{"formula": "*CH3CCH → *CH3CC + *H on Ni2Al3(10-11) (Al-terminated)", "xc": "harmonic transition-state theory on RPBE//rev-vdW-DF2", "log10(k_1/s⁻¹), forward step, T = 200 °C": -0.9, "log10(k_1/s⁻¹), forward step, T = 300 °C": 1.6, "log10(k_1/s⁻¹), forward step, T = 400 °C": 3.4, "log10 of the reverse rate coefficient in s⁻¹ per surface site at 300 °C, for unit coverages of the reacting species": 3.6, "reactive sticking coefficient at 300 °C (log10)": -0.3}
{"formula": "reaction MoCp(CO)2(NO)* + O* → MoCp(CO)(NO)* + CO2* on Mo(110) precovered with 4.6 O per nm²", "case": "periodic surface cell of 1.75 square nanometres", "xc": "harmonic transition-state theory on r2SCAN+rVV10//rev-vdW-DF2", "remark": "the same calculation in rev-vdW-DF2 missed its lab check on clean surfaces' barriers; the barrier may be too high, as the path starts above the reactants' lowest state; may be too fast, as any rise to the separated fragments isn't counted", "base-10 logarithm of the per-site forward rate constant in s⁻¹ at 200 °C and unit coverages": -21.5, "base-10 logarithm of the per-site forward rate constant in s⁻¹ at 300 °C and unit coverages": -15.4, "base-10 logarithm of the per-site forward rate constant in s⁻¹ at 400 °C and unit coverages": -11.2}
{"formula": "RuO4(ads) → RuO3(ads) + O(ads) on RuAl(100) (Al termination, H precoverage 16.7 nm⁻²)", "case": "periodic surface cell of 1.07 square nanometres", "xc": "harmonic transition-state theory on RPBE//rev-vdW-DF2", "remark": "the surface itself rearranges; the layer rearranges into a higher form than its reference, and a lower one may exist; the saddle has no imaginary mode on a rigid slab; may be too fast, as any rise to the separated fragments isn't counted", "log10(k_1/s⁻¹), forward step, T = 200 °C": 4.2, "log10(k_1/s⁻¹), forward step, T = 300 °C": 5.8, "log10(k_1/s⁻¹), forward step, T = 400 °C": 6.9}
{"formula": "the reaction Ir(acac)3* → Ir(acac)2* + acac* on Ir(211) precovered with 5.5 CH3 per nm²", "case": "1.82 nm² cell, acac: acetylacetonate", "xc": "harmonic transition-state theory on optB88-vdW//rev-vdW-DF2", "remark": "the same calculation in rev-vdW-DF2 missed its lab check on clean surfaces' barriers; may be too fast, as any rise to the separated fragments isn't counted", "log10(k_1/s⁻¹), forward step, T = 200 °C": -13.4, "log10(k_1/s⁻¹), forward step, T = 300 °C": -8.8, "log10(k_1/s⁻¹), forward step, T = 400 °C": -5.6, "log10(reaction probability per collision from the gas) at 300 °C, site blocking by the layer ignored": -19.5}